When SiGe (Imm2) (-0.8% biaxial strain in the (001) plane) is calculated with PBEsol, the lowest zone-center optical phonon frequency (negative if imaginary) is 93.24 1/cm.

We ran PBEsol on In2Rh (No. 140) and found that its density of states N(E) averaged over approximately EF ± 0.4 eV is 0.504 states/eV per atom, its arithmetic mean of the Voigt and Reuss shear moduli is 42.25 GPa, its polycrystalline Young's modulus (Hill) is 110.1 GPa, its elastic modulus C11 is 137.4 GPa, its elastic modulus C12 is 96.95 GPa and its elastic modulus C13 is 54.04 GPa.

We ran Stillinger-Weber (force field) on Zn2Hg2STe3 (No. 6) (at 2 GPa) and found that its lowest zone-center optical phonon frequency (negative if imaginary) is 34.22 1/cm.

We ran PBEsol on Ni5Nb (No. 189) and found that its formation energy from the elements is -0.20 eV/atom.

When RuW2N3 (R32) is calculated with PET-MAD-S 1.6 (machine-learned potential), the V/N is 10.0 Å3/atom.

When Ag4S3O3 (No. 1) (-2% biaxial strain in the (100) plane) is calculated with r²SCAN, the unit cell dimension a is 4.363 Å, the b lattice parameter is 5.823 Å, the c is 7.181 Å, the ρ is 5.710 g/cm^3, the mean nearest-neighbor separation is 2.112 Å and the minimum distance from Ag to its nearest neighbors is 1.988 Å.

When hcp Ru (P63/mmc) (+3% uniaxial strain along [11-20]) is calculated with rSCAN, the density of states N(E) averaged over approximately EF ± 0.2 eV is 0.785 states/eV per atom and the average Fermi velocity is 6.621 10⁵ m/s.

We ran MACE-MPA-0 (machine-learned potential) on Nb2W (No. 2) and found that its lowest zone-center optical phonon frequency (negative if imaginary) is 107.3 1/cm.

When BaIn2Cl2Br2 (No. 12) (on the lattice of In2PbCl2Br2) is calculated with LDA (VWN), the calculated direct gap Eg,dir is 2.432 eV.

We ran PBEsol on CdCu4Sc (No. 216) (+2.4% biaxial strain in the (110) plane, other dimensions held) (remark: without LO-TO splitting) and found that its highest phonon wavenumber at q = 0 (without LO–TO splitting) is 285 1/cm.

When Ni3Fe (No. 139) is calculated with LDA, the calculated band gap Eg is 0.00 eV.

We ran LAK on In2AuSbTe2 (No. 119) and found that its V/N is 36.1 Å3/atom.